formula & symmetry & case & method & remark & result \\
\hline
CeHfO4 & P4/mmm & 1 + 1 superlattice & PBE & - & effective mass of electrons 3.50 m_e \\
Hf3Zr3AlSn & R-3 & 2 + 2 superlattice & PBEsol & - & formation energy from the elements -0.28 eV atom⁻¹ \\
ordered Al0.5Ga0.5P0.5As0.5 & P-4m2 & 4 + 4 superlattice & PBEsol & - & mh* (harmonic average over directions) 0.235 m_e \\
iron dibromide (FeBr2) & - & 2D slab, two layers, parallel, Br over Br & r²SCAN+rVV10 & - & computed electronic band gap 0.00 eV \\
Hf4CN & I-4m2 & - & PBEsol & - & formation energy from the elements -1.04 eV atom⁻¹ \\
plumbous chloride (PbCl2) & - & 2D slab & r2SCAN & - & electron affinity 4.12 eV \\
moly disulfide (MoS2) & - & 2D slab & r²SCAN+rVV10 & - & electron affinity 4.23 eV \\
Ag2MnCoO4 & P-3m1 & 1 + 1 superlattice & PET-OMat-S (machine-learned potential) & - & ω_max(Γ) of the simulation cell 626.3 cm-1 \\
ordered In0.75Al0.25As0.5P0.5 & Pmm2 & 2 + 2 superlattice & r²SCAN+D4 & - & effective mass of electrons 0.07 m_e \\
HfZrNbN3 & P3m1 & - & PBEsol & - & DOS within ~0.4 eV of EF 0.354 states/eV per atom \\
ordered YAlSi0.5Ge0.5 & Amm2 & 1 + 1 superlattice & rSCAN & - & DOS within ~0.4 eV of EF 0.270 states/eV per atom \\
GeSb2Te4 & - & sheet, two layers, turned 180°, Te over Te & LDA & doubtful & electron affinity 4.23 eV \\